Simulation summary

Formula  System  Method  Remark  Result
8-cation-layer unsupported (100) slab of polar Pmn2_1 HfO2  top and bottom surfaces each with 3 H2O added per 39 Å², Miller indices of the 3.4 × 5.1 × 3.8 Å cell  one-shot HSE06 on r²SCAN+rVV10 orbitals and geometries  this method missed its lab check; sensitive to the arrangement of H; the k-mesh can miss a band edge  ionization energy from the bulk VBM averaged over both surfaces 6.74 eV
a free-standing (110) film of 2 cation layers cut from tetragonal (P42/nmc) ZrO2  indexed on a 3.6 × 3.6 × 5.2 Å cell, in-plane lattice relaxed, with areas as cut, bare  r²SCAN+rVV10  not checked against measurements; the film left that phase as it relaxed, and what it became depends on the search; the k-mesh can miss a band edge  E_vac − E_VBM averaged over both surfaces 8.58 eV; depth of the conduction band minimum below the vacuum level, averaged over both faces 3.50 eV; computed band gap (counting any surface states) 5.1 eV
a free-standing (111) film of 8 cation layers cut from polar orthorhombic (Pca21) Hf0.5Zr0.5O2  polar axis c, Hf and Zr in alternate planes, with 4 × (O replaced by 2 F) on each face per 45 Å² cell  r²SCAN+rVV10  not checked against measurements; the k-mesh can miss a band edge  ionization energy of the negative polar surface 8.83 eV; EA of the negatively polarized surface 6.32 eV; computed band gap (counting any surface states) 2.5 eV